Computed values

Task: estimate the PBEsol result for grain boundary diffusion of S along the Σ5 (310)[001] symmetric tilt grain boundary in fcc Ag (remark: the same calculation in r2SCAN missed its lab check).
Answer: substitutional sulfur energy relative to the most stable sulfur state there 0.00 eV, relative stability of the S_Ag–V_Ag pair (energy above the most stable S state there) 0.52 eV and ΔE of the S interstitial or interstitialcy vs. the most stable S configuration there 0.11 eV

Task: estimate the PBEsol result for S diffusion along the Σ9 (221)[1-10] symmetric tilt grain boundary in fcc Cu (remark: the same calculation in r2SCAN missed its lab check).
Answer: substitutional sulfur energy relative to the most stable sulfur state there 0.00 eV, relative stability of the S_Cu–V_Cu pair (energy above the most stable S state there) 0.39 eV and ΔE of the S interstitial or interstitialcy vs. the most stable S configuration there 0.30 eV